DFT results

Crystal	Space group	Case	Functional	Remark	Result
Si2ON2	Cmc21	In on Si's site	DD-RSH-CAM	-	nearest-neighbour distance d$_{NN}$ of In (neighbour: O), charge -1 1.95 Å; In dopant offset from the lattice site at q = -1 0.19 Å; nearest-neighbour distance d$_{NN}$ of In (neighbour: N), charge -3 2.11 Å; In dopant offset from the lattice site at q = -3 0.68 Å
Co(CO)$_{3}$(NO)* → Co(CO)$_{3}$* + NO* on Si-terminated CoSi$_{2}$(111) with 16.1 preadsorbed Si atoms/nm²	-	cell cross-section 1.12 nm^2	RPBE//rev-vdW-DF2	-	E$_{TS}$ − E(separately adsorbed products) 0.35 eV; transition-state level on the energy profile, with the gas-phase reactant as zero 1.47 eV
Si(100)-2×1 surface saturated with H–Si–Si–NH$_{2}$ dimers, all oriented the same way within a row	-	Cl atom (bonded to Hf; one of 4 alike) of intact adsorbed HfCl4, adsorbed at a surface density of 0.85 × 10¹⁴ per cm²	r2SCAN ΔSCF on r2SCAN+rVV10 geometries	not checked against measurements	Cl 2p3/2 core-level shift with respect to Hf-bound Cl in gaseous HfCl$_{4}$ -3.42 eV; Cl 2p3/2 binding-energy shift excluding final-state relaxation, relative to Cl bound to Hf in gaseous HfCl$_{4}$ -2.17 eV; final-state contribution to the Cl 2p3/2 core-level shift relative to Cl bonded to Hf in gas-phase HfCl$_{4}$ -1.25 eV
reaction [Pb(H$_{2}$O)$_{6}$]²⁺ + C$_{5}$H$_{7}$O$_{2}$⁻ ⇌ [Pb(C$_{5}$H$_{7}$O$_{2}$)(H$_{2}$O)$_{3}$]⁺ + 3 H$_{2}$O in aqueous solution	-	ligand, in any protonation state: acetylacetonate	PBE0-D3(BJ)/SMD//B3LYP-D4 with no outer waters	the same calculation in ωB97M-V/SMD missed its lab check; the method's mean absolute error on like measurements is 8.8 log units	log₁₀ K$_{bind}$ (25 °C) 14.1